First-principles data

| compound | system | functional | remark | result |
|---|---|---|---|---|
| hydroxylated m-ZrO2(-111) surface (4.5 bridging OH/nm²) | reaction Ru(PhEt)(Et-chd) → Ru(PhEt)* + Et-chd (Ru(PhEt)(Et-chd) = (1-ethyl-1,4-cyclohexadiene)(ethylbenzene)ruthenium), 1.33 nm² cell | ωB97M-V//r2SCAN+rVV10 | not checked against measurements; a structure isn't fully relaxed | reaction energy (from the separated reactants to the adsorbed products) -0.47 eV; reaction energy (from the separated reactants to the separated products) 0.16 eV; reaction energy (from the separated reactants to the separated products, with the surface annealed) 0.01 eV; desorption energy of the gaseous product 0.64 eV |
| amorphous Si4O5N2 | reaction Si-N + HF → Si-F + H-N of one molecule with one Si-N bond, at one 1.71 Å bond picked as typical, with the attacked Si bonded to 1 O and 3 N, and the leaving N to 3 Si at angles of 113° and 119° to the bond | r2SCAN+rVV10 | this method missed its lab check on reaction energies; a learned potential made the glass; the attacked bond doesn't fully break | reaction energy (from the free gas and the empty glass, negative if favourable) 0.29 eV |